* CoNiGe₂ in Pmc2₁, #26, (010) facet, film thickness 5.9 Å: DFT (PBE) average distance from each atom to its closest neighbor 2.310 Å, distance between the top and bottom atomic planes of the slab 4.501 Å, shortest interatomic distance d_min 2.292 Å
* CsRbTiF6 in P3m1, (11-20) surface, 9.1 Å film: DFT (PBEsol) average distance from each atom to its closest neighbor 2.085 Å, distance between the top and bottom atomic planes of the slab 8.685 Å, shortest interatomic distance d_min 1.814 Å
* ZrAs₂ in Pnma, #62, (010) facet, film thickness 3.6 Å: DFT-LDA average distance from each atom to its closest neighbor 2.525 Å, distance between the top and bottom atomic planes of the slab 2.321 Å, shortest interatomic distance d_min 2.459 Å
* WAl2 in Cmmm, (100) surface, 5.5 Å film: DFT-LDA average distance from each atom to its closest neighbor 2.656 Å, distance between the top and bottom atomic planes of the slab 4.113 Å, shortest interatomic distance d_min 2.535 Å
* Sr3CrN3 in P63/m, (0001) surface, 10.5 Å film: DFT (PBE) (remark: doubtful) average distance from each atom to its closest neighbor 2.116 Å, distance between the top and bottom atomic planes of the slab 7.843 Å, shortest interatomic distance d_min 1.727 Å
* YN, (001)-oriented film, ca. 15 Å thick, outermost yttrium exchanged for titanium: DFT (PBEsol) average distance from each atom to its closest neighbor 2.169 Å, thickness d from the bottommost to the topmost atom 11.66 Å, distance from a substituent to the closest unsubstituted atom of the slab 1.891 Å
* B₄N₂PAs in P3m1, #156, (112̄0) facet, film thickness 4.4 Å: DFT (PBE) average distance from each atom to its closest neighbor 1.610 Å, distance between the top and bottom atomic planes of the slab 3.814 Å, shortest interatomic distance d_min 1.429 Å
* CoNi₂Al₃ in P4/mmm, #123, (110) facet, film thickness 6.0 Å: DFT (PBEsol) average distance from each atom to its closest neighbor 2.428 Å, distance between the top and bottom atomic planes of the slab 4.190 Å, shortest interatomic distance d_min 2.383 Å
* CsMn₂P₂ in I4/mmm, #139, (101) facet, film thickness 11.1 Å: DFT (PBE) average distance from each atom to its closest neighbor 2.510 Å, distance between the top and bottom atomic planes of the slab 9.875 Å, shortest interatomic distance d_min 2.214 Å
* Na₂LiF₃ in P3̄m1, #164, (101̄0) facet, film thickness 5.5 Å: DFT (PBE) average distance from each atom to its closest neighbor 2.022 Å, distance between the top and bottom atomic planes of the slab 4.334 Å, shortest interatomic distance d_min 1.814 Å
* galena (PbS), (110) facet, film thickness 18.8 Å: DFT (PBEsol) average distance from each atom to its closest neighbor 2.836 Å, distance between the top and bottom atomic planes of the slab 16.53 Å, shortest interatomic distance d_min 2.764 Å
* Al₃P₂As in Imm2, #44, (010) facet, film thickness 5.9 Å: DFT (PBEsol) average distance from each atom to its closest neighbor 2.361 Å, distance between the top and bottom atomic planes of the slab 4.292 Å, shortest interatomic distance d_min 2.332 Å
* In₂GaAlAs₄ in Cm, #8, (010) facet, film thickness 10.4 Å: DFT (PBEsol) average distance from each atom to its closest neighbor 2.489 Å, distance between the top and bottom atomic planes of the slab 8.944 Å, shortest interatomic distance d_min 2.420 Å
* α-GeTe in R3m, #160, (112̄0) facet, film thickness 4.2 Å: r2SCAN meta-GGA average distance from each atom to its closest neighbor 2.771 Å, distance between the top and bottom atomic planes of the slab 2.039 Å, shortest interatomic distance d_min 2.771 Å
* Au2CuSn3 in R-3c, (11-20) surface, 3.7 Å film: DFT (PBEsol) average distance from each atom to its closest neighbor 2.622 Å, distance between the top and bottom atomic planes of the slab 2.140 Å, shortest interatomic distance d_min 2.606 Å
* Ru₂SnSeS₂ in Pc, #7, (010) facet, film thickness 18.1 Å: DFT (PBEsol) average distance from each atom to its closest neighbor 2.345 Å, distance between the top and bottom atomic planes of the slab 16.81 Å, shortest interatomic distance d_min 2.201 Å